With GW (G0W0@HSE06), we obtain for NaTlSSe [I212121] a calculated energy band gap of 2.28 eV. Calculations on Ba2InO3Cl [P4/nmm] with r²SCAN+D3(BJ) yield an average volume per atom of 19.1 A^3/atom. With HSE06, we obtain for rhombohedral perovskite potassium niobium oxide a calculated energy band gap of 3.63 eV. Calculations on Nb2V3Fe [R-3m] with MS1 yield a density of electronic states g(E) within roughly 0.2 eV on either side of the Fermi level of 0.804 states/eV per atom. With PBEsol, we obtain for ZrAl2 [P6/mmm] (-1.5% uniaxial strain along [1-100]) a density of electronic states g(E) within roughly 0.2 eV on either side of the Fermi level of 0.387 states/eV per atom, an average Fermi velocity of 6.302 10⁵ m/s, an E_strain of 2.191 meV atom⁻¹ and a longitudinal stress in uniaxial tension (+) or compression (−) of -2.794 GPa. With HSE06, we obtain for Li2NaTa3O9 [P-3m1] an enthalpy of formation of -2.69 eV per atom. Calculations on trifluorosilane [Cmc21] with HSE06+D3 yield a lowest Γ-point phonon frequency excluding acoustic modes (imaginary reported as negative) of 23.05 cm^-1. With r2SCAN, we obtain for HfPd [Cmcm] a room-temperature resistivity of 37.0 μΩ·cm.